Simulation summary

1. ZnCrF5 in C2/c: HSE06 calculated smallest valence-to-conduction band separation at the same k-point 5.32 eV
2. Al2BaF5N in Immm: HSE06 calculated smallest valence-to-conduction band separation at the same k-point 2.67 eV
3. Cl4K2Mo in P4/mmm: HSE06 calculated smallest valence-to-conduction band separation at the same k-point 3.38 eV
4. I7Li7Sn3Te3 in P4/mmm: HSE06 calculated smallest valence-to-conduction band separation at the same k-point 0.51 eV
5. AuI2Tl in C2/m: HSE06 calculated smallest valence-to-conduction band separation at the same k-point 3.56 eV, calculated density 5.66 g/cm3, energy relative to the most stable decomposition products 11 meV per atom
6. Br3Cl7Cs10 in Cmmm: PBE calculated smallest valence-to-conduction band separation at the same k-point 3.99 eV
7. BiKLi2 in Fm-3m: HSE06 calculated smallest valence-to-conduction band separation at the same k-point 1.22 eV, calculated density 4.43 g/cm3, energy relative to the most stable decomposition products 68 meV per atom
8. AlNaO6Si2 jadeite: PBE calculated smallest valence-to-conduction band separation at the same k-point 5.25 eV
9. BaF6RbY in P-6: HSE06 calculated smallest valence-to-conduction band separation at the same k-point 8.86 eV, calculated density 4.98 g/cm3, energy relative to the most stable decomposition products 46 meV per atom
10. Ag2S3Te in Cc: HSE06 calculated smallest valence-to-conduction band separation at the same k-point 2.46 eV
11. orthorhombic CaCsI3: HSE06 calculated smallest valence-to-conduction band separation at the same k-point 5.15 eV
12. Li4TiV3O8 in C2/m: r²SCAN+U calculated smallest valence-to-conduction band separation at the same k-point 0.82 eV
13. NiS4Zr2 in Cm: HSE06 calculated smallest valence-to-conduction band separation at the same k-point 0.75 eV
14. apatite-type As3ClO12Pb5: HSE06 calculated smallest valence-to-conduction band separation at the same k-point 4.48 eV
15. NaTaO3 in Fd-3m: HSE06 calculated smallest valence-to-conduction band separation at the same k-point 4.62 eV; vs experiment: NaTaO3 (perovskite, Pnma): band gap = 4.0 eV (approximate)
16. Li5CuO3 in Imm2: r²SCANh calculated smallest valence-to-conduction band separation at the same k-point 2.96 eV, calculated density 3.20 g/cm3, energy relative to the most stable decomposition products 128 meV per atom
17. ThOsO4F4 in F-43m: HSE06 calculated smallest valence-to-conduction band separation at the same k-point 3.79 eV
18. TaO(BO3) in Pmn21: r2SCAN calculated smallest valence-to-conduction band separation at the same k-point 3.82 eV, calculated electronic band gap E_g with SOC included 3.61 eV
19. AuBr6Cs2Cu in I4/mmm: HSE06 calculated smallest valence-to-conduction band separation at the same k-point 0.93 eV
20. BrEuMoO4 in C2/m: r2SCAN calculated smallest valence-to-conduction band separation at the same k-point 0.30 eV
21. CsO6SbTe in Imma: HSE06 calculated smallest valence-to-conduction band separation at the same k-point 3.12 eV
22. Cs2Pb2O3 in R-3m: HSE06 calculated smallest valence-to-conduction band separation at the same k-point 1.97 eV
23. LaNaS2 in I41/amd: HSE06 calculated smallest valence-to-conduction band separation at the same k-point 3.31 eV
24. Ruddlesden-Popper HfO4Sr2: r2SCAN calculated smallest valence-to-conduction band separation at the same k-point 4.37 eV